Calculations on NbWMo2S8 (space group Pmm2, no. 25) with r2SCAN+D3(BJ) yield a maximum first-shell bond length around sulfur of 2.458 Å.
Calculations on MnS (space group Cmc21) (+0.75% uniaxial strain along [100]) with GGA-PBEsol yield a maximum first-shell bond length around sulfur of 2.335 Å and an avg. transverse strain ε_T of -0.257 %.
With GGA-PBEsol, we obtain for Hg2SSe (space group Cm) (+2.4% biaxial strain in the (010) plane) a maximum first-shell bond length around sulfur of 2.605 Å and a lattice strain perpendicular to the (010) planes of -2.635 %.
With GGA-PBEsol, we obtain for ordered ZnSe0.5S0.25Te0.25 (space group Pm, no. 6) (+1.5% biaxial strain in the (010) plane) a maximum first-shell bond length around sulfur of 2.415 Å and a lattice strain perpendicular to the (010) planes of -1.056 %.
Calculations on marcasite FeS2 (space group Pnnm, no. 58) (+1% biaxial strain in the (001) plane) with GGA-PBE yield a maximum first-shell bond length around sulfur of 2.284 Å and a lattice strain perpendicular to the (001) planes of -0.488 %.
With GGA-PBEsol, we obtain for AgS (space group C2/c, no. 15) (-2.4% biaxial strain in the (001) plane) a maximum first-shell bond length around sulfur of 2.507 Å and a lattice strain perpendicular to the (001) planes of 2.903 %.
With GGA-PBEsol, we obtain for BiS2 (space group C2/m, no. 12) (+0.8% uniaxial strain along [100]) a maximum first-shell bond length around sulfur of 2.820 Å and an avg. transverse strain ε_T of -0.284 %.
Calculations on Ge2SSe (space group Pmn21) (-0.8% biaxial strain in the (010) plane) with rev-vdW-DF2 yield a maximum first-shell bond length around sulfur of 2.486 Å and a lattice strain perpendicular to the (010) planes of 0.293 %.